| crystal | space group | case | functional | substitution energy [eV] |
|---|---|---|---|---|
| Fe2Si | P-3m1, #164 | substitutional iridium on the iron site (IrFe) (next to 2 Fe and 6 Si), on 1 of 24 sublattice sites | PET-OMat-S (machine-learned potential) | 0.04 |